ZnPbK2As2 (P-6m2), on the lattice of K2HgZnAs2 by GGA-PBEsol → mean distance to the nearest neighbour 2.852 Å, mean distance from the Pb site to its 3 nearest neighbours 2.531 Å
tiemannite (HgSe), +2.4% biaxial strain in the (001) plane, other dimensions held by r²SCAN → mean distance to the nearest neighbour 2.725 Å, shortest distance from Se to its first shell of neighbours 2.725 Å, longest distance from Se to its first shell of neighbours 2.725 Å
In6TeSSe4, isolated sheet, +3.2% uniaxial strain in its plane, at right angles to a shortest lattice vector, other dimensions held by r²SCAN → mean distance to the nearest neighbour 2.654 Å, height between the outermost atoms 5.533 Å, shortest distance from S to its first shell of neighbours 2.555 Å, longest distance from S to its first shell of neighbours 2.565 Å
WZrSeTe3 (P3m1), -2.25% uniaxial strain along [1-100], other dimensions held by rev-vdW-DF2 → mean distance to the nearest neighbour 2.737 Å, shortest distance from Te to its first shell of neighbours 2.740 Å, longest distance from Te to its first shell of neighbours 2.940 Å
W2NbCN2 (C2), +0.75% shear strain between [100] and [010] by GGA-PBEsol → mean distance to the nearest neighbour 2.179 Å, shortest distance from C to its first shell of neighbours 2.174 Å, longest distance from C to its first shell of neighbours 2.207 Å
ZnHg2Te3 (Imm2), +3% uniaxial strain along [010], other dimensions held by GGA-PBE → mean distance to the nearest neighbour 2.776 Å, shortest distance from Te to its first shell of neighbours 2.715 Å, longest distance from Te to its first shell of neighbours 2.924 Å
ordered Sn0.5Ge0.5Se (Pmc2_1), +2% uniaxial strain along [100], other dimensions held by rev-vdW-DF2 → mean distance to the nearest neighbour 2.645 Å, shortest distance from Sn to its first shell of neighbours 2.820 Å, longest distance from Sn to its first shell of neighbours 2.829 Å
CuCl2 (Pnnm), -3% biaxial strain in the (010) plane, other dimensions held by rev-vdW-DF2 → mean distance to the nearest neighbour 2.250 Å, shortest distance from Cu to its first shell of neighbours 2.250 Å, longest distance from Cu to its first shell of neighbours 2.250 Å
AgNaBr2 (P3m1), on the lattice of NaAgCl2 by r²SCAN → mean distance to the nearest neighbour 2.784 Å, mean distance from the Br site to its 6 nearest neighbours 2.785 Å
Nb2C (P-3m1), +1% biaxial strain in the (0001) plane, other dimensions held by GGA-PBEsol → mean distance to the nearest neighbour 2.192 Å, shortest distance from C to its first shell of neighbours 2.192 Å, longest distance from C to its first shell of neighbours 2.192 Å
ordered W0.5Mo0.5O3, isolated sheet by GGA-PBEsol (remark: doubtful) → mean distance to the nearest neighbour 1.767 Å, shortest distance from W to its first shell of neighbours 1.684 Å, longest distance from W to its first shell of neighbours 2.035 Å
ordered Ge0.5Si0.5O2 (I4_1/a), on the lattice of ZrSiO4 by GGA-PBE → mean distance to the nearest neighbour 1.771 Å, mean distance from the Ge site to its 8 nearest neighbours 2.204 Å
K3TeF (Pm-3m), +2.4% biaxial strain in the (001) plane, other dimensions held by GGA-PBEsol → mean distance to the nearest neighbour 2.861 Å, shortest distance from F to its first shell of neighbours 2.611 Å, longest distance from F to its first shell of neighbours 2.674 Å
PbGa2 (Fd-3m), on the lattice of Au2Pb by GGA-PBE → mean distance to the nearest neighbour 3.040 Å, mean distance from the Ga site to its 6 nearest neighbours 2.874 Å
InCl, sheet, on the lattice of InBr by GGA-PBE → mean distance to the nearest neighbour 2.791 Å, height between the outermost atoms 3.192 Å, mean distance from the Cl site to its 5 nearest neighbours 3.212 Å
ordered SnS0.25Se0.25Te0.5 (Pm), on the lattice of Ge4SSeTe2 by rev-vdW-DF2 → mean distance to the nearest neighbour 2.782 Å, mean distance from the Sn site to its 3 nearest neighbours 2.819 Å